Computed values

DFT-r2SCAN gives NaSi in C2/c a magnetic moment of 0.0 Bohr magnetons per atom.